(100) RuCoNi surface (space group C2/m), 20.9 Å thick film
functional: HISS
net magnetization: 1.58 μB per atom

Ti3Cu2In3 (space group P-62m)
functional: optB86b-vdW
net magnetization: 0.07 μB per atom

(010) RuIrCo$_{3}$ surface (space group Imm2), 7.1 Å thick film
functional: DFT-PBEsol
net magnetization: 0.70 μB per atom

(100) UAsTe surface (space group P4/nmm), 4.1 Å thick film
functional: DFT (LDA)
net magnetization: 0.33 μB per atom

RuCo2Ni3Al6 (space group Pmm2)
functional: vdW-DF2
net magnetization: 0.07 μB per atom

Ti4RhCo (space group P4/mmm)
functional: DFT-HSE06
net magnetization: 0.10 μB per atom

Co$_{3}$NiCu$_{2}$ (space group Pm)
functional: BLYP
net magnetization: 0.93 μB per atom

Ru2CoCuAl4, (110) film, about 8 Å thick
functional: DFT (LDA)
net magnetization: 0.00 μB per atom